Computed values

PET-OMat-S (machine-learned potential) gives Mn6AlSn in P-6m2 (remark: not the ground state) a formation energy from the elements of 0.0 eV per atom.